Calculated properties

monoclinic LaHTeSe (Pm, #6) | HSE06 | calculated band gap: 2.54 eV
B3 ZnO | PBEsol | calculated band gap: 0.58 eV [experiment: band gap = 3.27 eV (zinc blende)]
trigonal RuZrBr6 (P31m, #157), using the ZrRuI6 cell parameters | HSE06 | calculated band gap: 2.83 eV
trigonal HfSSe (P3m1, #156), (0001) plane strained biaxially by -1% | HSE06+D3(BJ) | calculated band gap: 0.68 eV
CsRbH2Br4 (I422) | r2SCAN | calculated band gap: 5.17 eV
VPb2I6 (C2/m) | HSE06 | calculated band gap: 2.80 eV
cubic Mg2Si (Fm-3m, #225), +2% uniaxial strain parallel to [111] | r2SCAN | calculated band gap: 0.38 eV [experiment: unstrained Mg2Si (antifluorite, Fm-3m): band gap = 0.77 eV (0 K, indirect)]
hexagonal Fr6Se2IBr (P-6m2, #187), biaxially strained by +2% in the (0001) plane, cell otherwise fixed | DD-r2SCANH | calculated band gap: 3.22 eV
cubic HgAt (F-43m, #216) | LAK | calculated band gap: 0.00 eV
orthorhombic GaIn4AsSb4 (Imm2, #44), biaxially strained by +2.4% in the (001) plane, cell otherwise fixed | optPBE-vdW | calculated band gap: 0.00 eV
orthorhombic Al2InAs3 (Imm2, #44) | LDA | calculated band gap: 0.89 eV
hexagonal Al3Zr2Hf2 (P6/mmm, #191) | r2SCAN | calculated band gap: 0.00 eV
rhombohedral ordered ZnSe0.5Te0.5 (R3m, #160) | HSE06 | calculated band gap: 1.53 eV [experiment: ZnSe0.5Te0.5 (alloy, F-43m): band gap = 2.3 eV]
orthorhombic PbSiGe2 (Pmm2, #25) | HSE06 | calculated band gap: 0.00 eV
orthorhombic V6PbBa2O18 (C222, #21) | HISS | calculated band gap: 5.31 eV
orthorhombic Al2GaScN4 (Pmm2, #25) | DSH | calculated band gap: 4.38 eV
cubic TaTlSr2O6 (Fm-3m, #225) | DD-r2SCANH | calculated band gap: 5.28 eV
rhombohedral MoCr3Nb2 (R-3m, #166), (0001) plane strained biaxially by -0.5% | LDA | calculated band gap: 0.00 eV
orthorhombic ZrMg2O4 (Pbam, #55) | HSE06 | calculated band gap: 5.49 eV
Ba4SrO5 (I4/m), +3.38% shear strain between [110] and [001] | HSE06 | calculated band gap: 3.49 eV
rhombohedral CuBr3 (R-3m, #166), using the AgBr3 cell parameters | LAK (remark: doubtful: so small a gap may close between the k-points) | calculated band gap: 0.04 eV
cubic Fe4NbSc (F-43m, #216) | WC | calculated band gap: 0.00 eV
RbKTl2Cl4 (P2/m) | HSE06 | calculated band gap: 4.58 eV
rhombohedral TiBaO3 | LDA | calculated band gap: 2.25 eV [experiment: TiBaO3 (perovskite, P4mm): band gap = 3.22 eV]